HSE06 on r2SCAN geometries predicts that an H atom (neighbours Ga at 1.62 Å (which has 3 O), In at 2.13 Å (4 O); nearest O at 2.80 and 2.80 Å) at an O vacancy holding two H (charge +2; as one H on metal and a hydroxyl; the missing O was bonded to 2 In and 1 Ga; nearest metals Ga at 1.7 Å, In at 2.0 Å, In at 2.3 Å, In at 3.6 Å and Zn at 4.6 Å) in a-InGaZnO4 (low density, 4.75 g/cc) (remark: such values missed their lab check, which had only other elements; a learned potential made the glass) has a quadrupole coupling C_Q of ²H of 0.081 MHz and a field-gradient asymmetry η of 0.10.